{"compound": "C1 Si1", "space_group": "No. 216", "system": "under uniaxial tension along [210], all other stress components relaxed", "method": "DFT (r2SCAN)", "length of the most stretched Si–C bond at 0% tensile strain [Å]": 1.886, "length of the most stretched Si–C bond at 1% tensile strain [Å]": 1.892, "length of the most stretched Si–C bond at 2.5% tensile strain [Å]": 1.904, "length of the most stretched Si–C bond at 5% tensile strain [Å]": 1.923, "length of the most stretched Si–C bond at 7.5% tensile strain [Å]": 1.946, "length of the most stretched Si–C bond at 10% tensile strain [Å]": 1.970}